We ran LAK on r2SCAN geometries on an O atom (bonded to 1 In and 3 Zn; 3.66 Å from the defect) at interstitial H (charge -1; as a hydroxyl; nearest metals Zn at 2.5 Å, Ga at 2.7 Å, Zn at 2.7 Å, In at 2.9 Å and In at 2.9 Å) in amorphous In-Ga-Zn-O (In:Ga:Zn = 2:1:3) (remark: such values missed their lab check; a learned potential made the glass; it may ionize in a larger cell; metals trap two of the electrons, and in HSE06 such forms are almost never as stable as charge +1; includes a lasting rearrangement of the glass) and found that its ¹⁷O NMR quadrupolar coupling parameter C_Q is -2.69 MHz.
When an O atom (bonded to 3 In and 1 Zn; 2.68 Å from the defect) (the higher in coupling of 2 such) at an O vacancy holding two H (charge 0; as two H on metals; the missing O was bonded to 4 In; nearest metals In at 1.9 Å, In at 2.1 Å, In at 2.4 Å, In at 2.6 Å and In at 3.4 Å) in In-Zn-O in the amorphous phase (In:Zn at. ratio 2:1) is calculated with r2SCAN (remark: such values missed their lab check; a learned potential made the glass), the ¹⁷O NMR quadrupolar coupling parameter C_Q is 4.71 MHz and the quadrupole asymmetry parameter η is 0.33.
When an O atom (bonded to 1 In and 3 Zn at 1.96 to 2.25 Å) in In-Zn-O in the amorphous phase (In:Zn at. ratio 1:5) (quenched sample no. 4, free of defects) is calculated with HSE06 on r2SCAN geometries (remark: such values missed their lab check; a learned potential made the glass), the ¹⁷O NMR quadrupolar coupling parameter C_Q is -1.93 MHz.
We ran r2SCAN on an O atom (bonded to 3 In and 1 Ga; 2.27 Å from the defect) at an O vacancy holding one H (charge -1; as H on metal; the missing O was bonded to 4 In; nearest metals In at 2.0 Å, In at 2.2 Å, In at 2.4 Å, In at 2.6 Å and Ga at 3.4 Å) in In-Ga-O in the amorphous phase (In:Ga at. ratio 2:1) (remark: such values missed their lab check; a learned potential made the glass; it may ionize in a larger cell; metals trap two of the electrons, and in HSE06 such forms are almost never as stable as charge +1; includes a lasting rearrangement of the glass) and found that its ¹⁷O NMR quadrupolar coupling parameter C_Q is 2.58 MHz and its quadrupole asymmetry parameter η is 0.40.
We ran HSE06 on r2SCAN geometries on an O atom (bonded to 2 In, 1 Ga and 1 Zn; 2.54 Å from the defect) at an O vacancy with one H 3.7 Å away (charge -1; as H on metal; the missing O was bonded to 1 In, 1 Ga and 2 Zn; the metals nearest to the vacant site are Zn at 1.6 Å, In at 2.0 Å, In at 2.2 Å, Zn at 2.3 Å and Ga at 3.0 Å) in amorphous In-Ga-Zn-O (In:Ga:Zn = 4:2:3) (remark: such values missed their lab check; a learned potential made the glass; it may ionize in a larger cell; metals trap two of the electrons, and in HSE06 such forms are almost never as stable as charge +1) and found that its ¹⁷O NMR quadrupolar coupling parameter C_Q is 2.62 MHz.
When an O atom (bonded to 1 In and 2 Ga; 2.96 Å from the defect) at an O vacancy holding one H (charge -1; as H on metal; the missing O was bonded to 3 Ga; nearest metals Ga at 1.6 Å, Ga at 2.1 Å, Ga at 2.9 Å, In at 3.1 Å and In at 3.4 Å) in In-Ga-O in the amorphous phase (In:Ga at. ratio 1:2) is calculated with HSE06 on r2SCAN geometries (remark: such values missed their lab check; a learned potential made the glass; metals trap two of the electrons, and in HSE06 such forms are almost never as stable as charge +1; includes a lasting rearrangement of the glass; the sign means little, as η is near 1), the ¹⁷O NMR quadrupolar coupling parameter C_Q is 3.60 MHz.
We ran r2SCAN on an O atom (bonded to 2 In and 1 Ga; 3.91 Å from the defect) at an O vacancy (charge 0; the missing O was bonded to 2 In and 1 Ga; nearest metals In at 1.6 Å, Ga at 1.6 Å, In at 2.3 Å, In at 3.2 Å and Ga at 3.5 Å) in In-Ga-O in the amorphous phase (In:Ga at. ratio 3:1) (remark: such values missed their lab check; a learned potential made the glass) and found that its ¹⁷O NMR quadrupolar coupling parameter C_Q is 5.79 MHz and its quadrupole asymmetry parameter η is 0.38.
We ran r2SCAN on an O atom (bonded to 3 Ga; 2.84 Å from the defect) at an O vacancy holding two H (charge 0; as two H on metals; the missing O was bonded to 1 In and 2 Ga; nearest metals Ga at 1.6 Å, Ga at 2.1 Å, In at 2.4 Å, Ga at 3.2 Å and Ga at 3.6 Å) in In-Ga-O in the amorphous phase (In:Ga at. ratio 1:5) (remark: such values missed their lab check; a learned potential made the glass) and found that its ¹⁷O NMR quadrupolar coupling parameter C_Q is 5.51 MHz and its quadrupole asymmetry parameter η is 0.13.
When an O atom (bonded to 2 Ga and 1 Zn; 3.48 Å from the defect) at interstitial H (charge -1; as a hydroxyl; nearest metals Ga at 2.3 Å, Zn at 2.4 Å, In at 3.0 Å, Ga at 3.1 Å and In at 3.1 Å) in amorphous In-Ga-Zn-O (In:Ga:Zn = 1:1:2) is calculated with r2SCAN (remark: such values missed their lab check; a learned potential made the glass; it may ionize in a larger cell; metals trap two of the electrons, and in HSE06 such forms are almost never as stable as charge +1), the ¹⁷O NMR quadrupolar coupling parameter C_Q is 4.63 MHz and the quadrupole asymmetry parameter η is 0.43.
When an O atom (bonded to 1 In and 2 Ga; 3.45 Å from the defect) at interstitial H (charge +1; as a hydroxyl; nearest metals Ga at 2.4 Å, Ga at 2.5 Å, In at 2.6 Å, In at 2.6 Å and In at 2.7 Å) in In-Ga-O in the amorphous phase (In:Ga at. ratio 1:1) is calculated with LAK on r2SCAN geometries (remark: such values missed their lab check; a learned potential made the glass), the ¹⁷O NMR quadrupolar coupling parameter C_Q is 5.51 MHz.
We ran r2SCAN on an O atom (bonded to 1 In and 2 Ga; 3.09 Å from the defect) (the lower in coupling of 2 such) at an O vacancy with one H 2.7 Å away (charge -1; as H on metal; the missing O was bonded to 1 Ga and 2 Zn; the metals nearest to the vacant site are Ga at 1.4 Å, Zn at 1.8 Å, Ga at 2.9 Å, Zn at 3.4 Å and Ga at 3.7 Å) in amorphous InGaZnO4 of low density (5.53 g/cm³) (remark: such values missed their lab check; a learned potential made the glass; metals trap two of the electrons, and in HSE06 such forms are almost never as stable as charge +1) and found that its ¹⁷O NMR quadrupolar coupling parameter C_Q is 5.17 MHz and its quadrupole asymmetry parameter η is 0.50.
When an O atom (bonded to 3 In and 1 Zn; 2.55 Å from the defect) at an O vacancy (charge 0; the missing O was bonded to 3 In and 1 Zn; nearest metals Zn at 1.7 Å, In at 2.0 Å, In at 2.2 Å, In at 2.8 Å and Zn at 3.0 Å) in amorphous In-Ga-Zn oxide (In:Ga:Zn = 5:1:3) is calculated with LAK on r2SCAN geometries (remark: such values missed their lab check; a learned potential made the glass; it may ionize in a larger cell), the ¹⁷O NMR quadrupolar coupling parameter C_Q is 3.27 MHz.